Calculated properties

With r²SCAN, we obtain for Ba4Cu3ReO12 (P3m1) a largest atomic moment of 0.89 μB and a magnetisation of 0.09 T.

Calculations on rubidium iron telluride (RbFe2Te3) (#63) with r²SCAN+rVV10 yield a largest atomic moment of 3.20 μB, a magnetisation of 0.00 T and a lead of parallel spins over the best other order of -315 meV per magnetic atom.

With r²SCAN+U, we obtain for La4Fe3O12 (P2/m) (remark: the magnetic order is undecided) a largest atomic moment of 3.70 μB, a magnetisation of 0.20 T, a size of the spin polarisation at Fermi level of 100 % and a lead of parallel spins over the best other order of 0.0 meV per magnetic atom.

Calculations on Sc2CrIr5B2 (P4/mbm) with GGA-PBE yield a largest atomic moment of 2.42 μB, a magnetisation of 0.00 T, a size of the spin polarisation at Fermi level of 0.0 % and a lead of parallel spins over the best other order of -7 meV per magnetic atom.

With r²SCAN+rVV10, we obtain for Nb2SeI5 (Cc) a largest atomic moment of 0.28 μB, a magnetisation of 0.00 T and a lead of parallel spins over the best other order of -9 meV per magnetic atom.

With r²SCAN, we obtain for sodium europium yttrium fluoride (NaEuYF6) (#143) (remark: the magnetic order is undecided) a largest atomic moment of 6.77 μB, a magnetisation of 0.70 T and a lead of parallel spins over the best other order of 0.0 meV per magnetic atom.

Calculations on strontium iron oxide (Sr4Fe2O7) (#12) with r²SCAN+U yield a largest atomic moment of 3.81 μB, a magnetisation of 0.00 T and a lead of parallel spins over the best other order of -62 meV per magnetic atom.

With r²SCAN+rVV10, we obtain for lithium manganese antimonide (LiMnSb) (#129) a largest atomic moment of 4.21 μB, a magnetisation of 0.00 T and a lead of parallel spins over the best other order of -305 meV per magnetic atom.

Calculations on calcium manganese oxide (CaMn2O4) (#20) with r²SCAN+U+rVV10 yield a largest atomic moment of 3.31 μB, a magnetisation of 0.00 T and a lead of parallel spins over the best other order of -11 meV per magnetic atom. Measurements on CaMn2O4 (orthorhombic, Pbcm) find an ordered moment of 3.6 μB (for Mn, 4.2 K).

Calculations on rubidium oxide (Rb13O7) (#44) with r²SCAN yield a largest atomic moment of 0.38 μB, a magnetisation of 0.02 T, a size of the spin polarisation at Fermi level of 97 % and a lead of parallel spins over the best other order of 2 meV per magnetic atom.

With r²SCAN, we obtain for manganese nickel antimonide (Mn2Ni2Sb) (#156) a largest atomic moment of 3.90 μB, a magnetisation of 1.37 T, a size of the spin polarisation at Fermi level of 100 % and a lead of parallel spins over the best other order of 6 meV per magnetic atom.

With r²SCAN, we obtain for Ta2Co2In intermetallic (#127) a largest atomic moment of 1.02 μB, a magnetisation of 0.00 T, a size of the spin polarisation at Fermi level of 0.0 % and a lead of parallel spins over the best other order of -56 meV per magnetic atom.